Calculated properties

Calculations on a sheet of W2SnS5Te [Cm] (1 layer) with HISS yield a calculated smallest direct gap of 1.124 eV.